Simulation summary

Ti2ZnGa in I4/mmm was studied in HSE06, where its ΔEf equals -0.37 eV/atom.
Ca2NI in P63/mmc (+3% biaxial strain in the (10-10) plane) was studied in LDA, where its cell volume per atom equals 22.4 Å³/atom.
Within HSE06, ZnInGaTe3S in #1 is found to have a calculated band gap Eg of 1.76 eV.
CdBe2S2Se in #44 was studied in r2SCAN, where its electron band mass equals 0.46 m_e.
La2S2BrI in Pmm2 was studied in r²SCAN+D4, where its calculated band gap Eg equals 3.21 eV.
Within r²SCAN0, K2LaBiS4 in #10 is found to have a cell volume per atom of 28.0 Å³/atom.
Within r²SCAN0, HfZrGe2O8 in Cmmm is found to have a calculated band gap Eg of 4.35 eV.
Hf2MoPd in #123 was studied in PET-MAD-S 1.6 (machine-learned potential), where its cell volume per atom equals 18.2 Å³/atom.